Simulation summary

tetragonal Mg$_2$RhAl$_4$Ge$_2$ (I4/mmm)
functional: r²SCAN
density ρ: 4.21 g/cc
energy above the convex hull of competing phases: 25 meV atom⁻¹
crystal binding energy relative to isolated atoms: 3.86 eV/atom
DOS at the Fermi level: 0.14 per eV per atom

HfMoP (P-62m)
functional: r²SCAN
G: 129 GPa
Young's modulus: 322 GPa

orthorhombic CaGa$_2$Te$_4$ (Cccm)
functional: DD-r2SCANH with spin-orbit coupling
theoretical energy band gap: 1.0 eV

rhombohedral CaLa$_2$CoO$_6$ (R$\bar{3}$)
functional: r2SCAN+U
compression modulus: 140 GPa

ZnPo (F-43m)
functional: r²SCAN
net magnetic moment μ: 0.0 μ_B/atom

tetragonal Zn$_3$BeS$_4$ (I$\bar{4}$2m), temperature: 300
functional: r2SCAN+rVV10
max. principal κ$_L$ (300 K, BTE, r2SCAN): 19.73 W/m-K
κ$_L$ (avg., isotopically pure, 300 K, r2SCAN-BTE): 20.71 W/m-K
Γ$_{4ph}$/Γ$_{total}$ of heat-carrying phonons at 300 K (r2SCAN, BTE): 9.4 %
cutoff MFP giving half of the total lattice thermal conductivity at 300 K by the BTE with the r2SCAN meta-GGA: 266.6 nm
aa component of the lattice thermal conductivity tensor at 300 K (BTE with r2SCAN force constants): 19.32 W/m-K
b-axis lattice thermal conductivity at 300 K from the Boltzmann transport equation with r2SCAN: 19.32 W/m-K

tetragonal ordered Mg$_{0.25}$Hg$_{0.25}$Zn$_{0.5}$Se (I$\bar{4}$)
functional: r²SCAN
ΔE$_f$: -0.8 eV/atom

orthorhombic silver metasilicate (Ag$_2$SiO$_3$) (P2$_1$2$_1$2$_1$)
functional: G₀W₀@r2SCAN
G0W0 Fermi surface complexity factor for electrons: 1
G₀W₀ conduction-band effective mass in the light-mass direction: 0.42 mₑ
G₀W₀ conduction-band effective mass in the heavy-mass direction: 0.55 mₑ
assured G₀W₀ conduction-band complexity factor: 1
assured electron density-of-states effective mass (G0W0): 0.47 mₑ

AgCdAlTe3 (C222), wavelength: 355, thickness: 2000, diameter: 50, bias: 3, gap: HSE06, bands: semilocal
functional: AMSET (on r2SCAN's bands)
electron drift mobility in the photodiode: 496.4 cm2/V·s
μ$_p$ in the photodiode: 56.8 cm2/V·s

ilmenite-type zinc metastannate
functional: Boltzmann equation in r2SCAN
fractional contribution of intermode tunnelling to κ$_{ph}$ at T = 300 K from the phonon Boltzmann equation in r2SCAN: 5.00 %
κ$_L$,max/κ$_L$,min at 300 K (r2SCAN, BTE): 1.29
lowest directional κ$_L$ at 300 K (r2SCAN, phonon BTE): 5.88 W/m-K
mean phonon Γ/ω at 300 K (r2SCAN BTE): 2.30 %
average κ$_L$ (r2SCAN, 300 K): 7 W/m-K

Hg2CdTe2S (Imm2), temperature: 300
functional: Boltzmann equation in r2SCAN+rVV10
mean phonon Γ/ω at 300 K (r2SCAN BTE): 7.87 %
fractional contribution of intermode tunnelling to κ$_{ph}$ at T = 300 K from the phonon Boltzmann equation in r2SCAN: 15.17 %

tetragonal In$_2$GeS (I$\bar{4}$2d), temperature: 300
functional: Boltzmann equation in PET-OMAD, on a structure that the potential relaxed and DFT didn't
directionally averaged lattice contribution to the thermal conductivity at 300 K (MLFF + BTE): 5.10 W/m-K
MLIP-BTE lattice thermal conductivity κ$_L$ in the best-conducting direction at 300 K: 5.35 W/m-K
lowest principal lattice thermal conductivity (LTC) at 300 K from a phonon BTE calculation with a machine learning potential (MLP): 4.60 W/m-K
κ$_L$ anisotropy (max/min) at 300 K from the phonon BTE with an ML potential: 1.16
isotopically pure mean κ$_L$ at 300 K (MLIP, BTE): 5.14 W/m-K
mean frequency-normalised phonon linewidth at 300 K from MLIP-based Boltzmann transport: 1.15 %